Calculated properties

1. amorphous HfO2 on monolayer WS2, Hf atom (bonded to 6 O at 1.93 to 2.26 Å; 6.6 Å into the amorphous HfO2 from the interface) in a stack: r²SCAN ΔSCF on HSE06+D3(BJ) geometries (remark: atoms' shifts narrowly missed their lab check; one small model of the interface; the frozen core made Hf's shifts 21% too large in test molecules) Hf 4f binding energy shift relative to the average inside the amorphous HfO2 0.08 eV
2. HfZrO4 (Pc), N on O's site next to Si on Hf's site, polar orthorhombic phase, Hf and Zr in alternate (001) planes, charge -1, on the O site with 2 Hf at 2.12 to 2.24 Å and 2 Zr at 2.15 to 2.26 Å, atom: Hf with 6 O at 2.03 to 2.29 Å and 1 N at 2.23 Å, 2.2 Å from the defect: PBEsol ΔSCF on r²SCAN geometries (remark: such values missed their lab check, which had only other elements; the frozen core may make Hf's shifts 10 to 20% too large) Hf 4f core-level binding energy shift from the defect-free crystal -0.44 eV
3. amorphous HfO2 on amorphous Al2O3, Hf atom (bonded to 7 O at 2.04 to 2.38 Å; 2.9 Å from the defect's centre; 3.2 Å into the amorphous HfO2 from the interface) at an O vacancy (charge +2; 1.7 Å into the amorphous HfO2 from the interface) in a stack: r²SCAN ΔSCF on HSE06 geometries (remark: atoms' shifts narrowly missed their lab check; one small model of the interface; includes a wider rearrangement of the stack; the frozen core made Hf's shifts 21% too large in test molecules) Hf 4f chemical shift from the average binding energy in the bulk-like region of the amorphous HfO2 in the absence of the defect 0.66 eV
4. monoclinic-phase (001) HfO2 on top of a-SiO2, Hf atom (bonded to 6 O at 1.95 to 2.23 Å and 1 H at 2.43 Å; bonded to the added H; 1.1 Å into the monoclinic HfO2 from the interface) at interstitial H (charge -1; 0.8 Å into the amorphous SiO2 from the interface) in a stack: PBEsol ΔSCF on HSE06 geometries (remark: atoms' shifts narrowly missed their lab check; one small model of the interface; the frozen core made Hf's shifts 21% too large in test molecules) defect-induced shift in the Hf 4f binding energy of the same atom -0.39 eV, initial-state term of ΔE_B(Hf 4f) relative to the same atom in the defect-free model -0.33 eV, final-state (screening) contribution to the Hf 4f binding energy shift relative to the same atom in the defect-free structure -0.06 eV
5. amorphous HfO2 between TiN(001) electrodes with 5.2 more O per nm², Hf atom (bonded to 7 O at 2.07 to 2.48 Å and 1 Cl at 2.76 Å; bonded to the added Cl; 3.4 Å into the amorphous HfO2 from the electrode's outer plane) at Cl on O's site (2.3 Å into the amorphous HfO2 from the electrode's outer plane) in a stack: r²SCAN ΔSCF (remark: atoms' shifts narrowly missed their lab check; one small model of the interface; the stack has a lower, rebuilt form; a final state screened by an electron from the metal, up to 1 eV under the poorly screened one; the frozen core made Hf's shifts 21% too large in test molecules) defect-induced shift in the Hf 4f binding energy of the same atom -0.05 eV
6. baddeleyite-type hafnia, substitutional Ru impurity at the Hf site, charge -2, atom: Hf with 7 O at 1.97 to 2.28 Å, 3.9 Å from the defect: HSE06 ΔSCF on r²SCAN geometries (remark: such values missed their lab check, which had only other elements; the frozen core may make Hf's shifts 10 to 20% too large) Hf 4f core-level binding energy shift from the defect-free crystal -0.71 eV
7. amorphous HfO2 film on amorphous In3GaZn2O8, Hf atom (bonded to 8 O at 2.04 to 2.42 Å; 5.2 Å into the amorphous HfO2 from the interface) in a stack: PBEsol ΔSCF on HSE06 geometries (remark: atoms' shifts narrowly missed their lab check; one small model of the interface; the frozen core made Hf's shifts 21% too large in test molecules) Hf 4f binding energy shift relative to the average inside the amorphous HfO2 -0.35 eV, initial-state component of the hafnium 4f chemical shift from the mean peak position inside the amorphous HfO2 -0.33 eV, electronic relaxation contribution to the Hf 4f BE shift from the average over interior hafnium atoms of the amorphous HfO2 -0.02 eV
8. HfO2/SiO2 on Si(110), Hf atom (bonded to 6 O at 1.97 to 2.26 Å; bonded to the added O; 0.3 Å into the amorphous SiO2 from the SiO2/HfO2 interface nearest the channel's lower face) at interstitial O (charge -2; 0.8 Å into the amorphous HfO2 from the SiO2/HfO2 interface nearest the channel's lower face) in a stack: PBEsol ΔSCF on HSE06 geometries (remark: atoms' shifts narrowly missed their lab check; one small model of the interface; includes a wider rearrangement of the stack; a final state kept from drawing electrons into an empty level; the frozen core made Hf's shifts 21% too large in test molecules; includes this model's interface dipole) Hf 4f chemical shift from the average binding energy in the bulk-like region of the amorphous HfO2 in the absence of the defect -0.22 eV, initial-state term of the Hf 4f XPS chemical shift, measured from the mean peak position within the amorphous HfO2 layer of the model without the defect -0.41 eV, final-state shift ΔE_FS(Hf 4f) vs. the mean line inside a-HfO2 without the defect 0.19 eV
9. amorphous SiO2 with an orthorhombic Hf0.5Zr0.5O2(100) overlayer, Hf atom (bonded to 6 O at 2.04 to 2.22 Å; 2.2 Å from the defect's centre; 1.5 Å into the orthorhombic Hf0.5Zr0.5O2 from the interface) at an O vacancy (charge +2; 0.4 Å into the orthorhombic Hf0.5Zr0.5O2 from the interface) in a stack: PBEsol ΔSCF on HSE06 geometries (remark: atoms' shifts narrowly missed their lab check; one small model of the interface; the alloy is an ordered stand-in; atoms move off their sites; the frozen core made Hf's shifts 21% too large in test molecules) core-level Hf 4f binding-energy shift (relative to the mean line inside the orthorhombic Hf0.5Zr0.5O2 without the defect) 0.86 eV, initial-state part of the Hf 4f shift (relative to the mean line inside the orthorhombic Hf0.5Zr0.5O2 without the defect) 0.79 eV, total minus initial-state Hf 4f binding-energy shift, both referenced to the average inside orthorhombic Hf0.5Zr0.5O2 without the defect 0.07 eV
10. amorphous HfO2 film on amorphous In2O3, Hf atom (bonded to 6 O at 1.96 to 2.47 Å; 3.4 Å from the defect's centre; 1.0 Å into the amorphous HfO2 from the interface) at an O vacancy with added NH (charge +2; 1.3 Å into the amorphous In2O3 from the interface) in a stack: PBEsol ΔSCF on HSE06 geometries (remark: atoms' shifts narrowly missed their lab check; one small model of the interface; includes a wider rearrangement of the stack; the frozen core made Hf's shifts 21% too large in test molecules) Hf 4f chemical shift from the average binding energy in the bulk-like region of the amorphous HfO2 in the absence of the defect 0.06 eV, initial-state term of the Hf 4f XPS chemical shift, measured from the mean peak position within the amorphous HfO2 layer of the model without the defect 0.14 eV, final-state shift ΔE_FS(Hf 4f) vs. the mean line inside a-HfO2 without the defect -0.08 eV